Simulation summary

[r²SCAN on r²SCAN+rVV10 geometries] bare β-Si3N4(10-10), intact adsorbed MeOH, coverage 0.76 per nm²: shift of the vacuum level by the adsorbate (relative to the adsorbate-free surface) = -1.35 eV
[r²SCAN on r²SCAN+rVV10 geometries] α-quartz SiO2(10-10) with 7.6 vicinal silanols per nm², reacted SiMe3(NMe2) (turned into C5H16NSi (with H from the slab, with no bond to the surface)), coverage 0.76 per nm² (remark: other products may be lower): shift of the vacuum level by the adsorbate (relative to the adsorbate-free surface) = -1.45 eV
[r²SCAN on r²SCAN+rVV10 geometries] clean m-HfO2(001), reacted Si2H6 (split into H5Si2 (on Hf and O) and H (on Hf)), adsorption density 0.95 nm⁻² (remark: the surface is metastable, as it has a lower form; other products may be lower): shift of the vacuum level by the adsorbate (relative to the adsorbate-free surface) = -0.21 eV
[r²SCAN on r²SCAN+rVV10 geometries] hydroxylated monoclinic ZrO2(-111), with 4.5 bridging OH per nm², intact adsorbed HNMe2, coverage 0.75 per nm²: shift of the vacuum level by the adsorbate (relative to the adsorbate-free surface) = -0.38 eV
[r²SCAN on r²SCAN+rVV10 geometries] clean Ge(100)-p(2×2) with buckled dimers, reacted GeCl4 (split into Cl2Ge (on Ge) and 2 × Cl (on Ge)), adsorption density 0.78 nm⁻² (remark: other products may be lower): shift of the vacuum level by the adsorbate (relative to the adsorbate-free surface) = 0.34 eV
[r²SCAN on r²SCAN+rVV10 geometries] bare β-Ga2O3(010), reacted SiMe2(NMe2)2 (split into C4H12NSi (on Ga and O) and C2H6N (on Ga)), coverage 0.73 per nm² (remark: the surface is metastable, as it has a lower form; other products may be lower): shift of the vacuum level by the adsorbate (relative to the adsorbate-free surface) = -1.44 eV
[r²SCAN on r²SCAN+rVV10 geometries] hydroxylated bixbyite Y2O3(111) surface with 3.1 bridging OH groups per nm², reacted EtSH (split into C2H5S (on Y) and H (on O)), adsorption density 0.52 nm⁻² (remark: other products may be lower): shift of the vacuum level by the adsorbate (relative to the adsorbate-free surface) = 0.16 eV
[r²SCAN on r²SCAN+rVV10 geometries] hydroxylated wurtzite ZnO(0001), with 5.6 bridging OH per nm², adsorbed product of the step O-Sn(OMe)3* + H2O → O-Sn(OH)(OMe)2* + MeOH (earlier: Sn(OMe)4 monomer binds at O-H and loses OMe as MeOH), coverage 0.92 per nm² (remark: the slab has an unscreened polarization field; the product may have lower forms): shift of the vacuum level by the adsorbate (relative to the adsorbate-free surface) = 1.13 eV